We ran r2SCAN meta-GGA on a Ga atom (bonded to 4 O; 3.96 Å from the defect) at an O vacancy holding one H (charge -1; as H on metal; the missing O was bonded to 2 In and 1 Ga; nearest metals Ga at 1.7 Å, In at 2.6 Å, Ga at 3.2 Å, Zn at 3.3 Å and In at 3.5 Å) in amorphous InGaZnO4 of low density (4.75 g/cm³) (remark: such values missed their lab check; a learned potential made the glass; it may ionize in a larger cell; metals trap two of the electrons, and in HSE06 such forms are almost never as stable as charge +1) and found that its quadrupole coupling C_Q of ⁷¹Ga is 20.3 MHz and its field-gradient asymmetry η is 0.53. When the solution-phase equilibrium NH3 + [Cu(NH3)2(H2O)4]²⁺ ⇌ [Cu(NH3)3(H2O)2]²⁺ + 2 H2O (solvent: water) is calculated with ωB97M-V/C-PCM//B3LYP-D4 with no outer waters (remark: the same calculation in ωB97M-V/SMD missed its lab check), the log10 of the binding constant at 25 °C is 4.5. When missing O atom near the interface of amorphous SiO2 with amorphous InGaZnO4, atomistic model 2 (4.4 Å into the amorphous SiO2 from interface 2, at a site bonded to 2 Si) is calculated with HISS (remark: one site in one model; the same calculation in HSE06 missed its lab check), the transition level above valence band of amorphous InGaZnO4 (+2/0) is 2.11 eV. When the elementary step CH2NH2* → CHNH2* + H* on the N-terminated (10-11) surface of ε-phase TaN is calculated with rev-vdW-DF2, the C-H distance in the transition state (breaking bond) is 1.51 Å, the magnitude of the transition state's imaginary frequency (rigid slab) is 955 cm-1, the net Bader charge on the adsorbate in the transition state is -0.70 e and the zero-point correction to the forward barrier is -0.14 eV.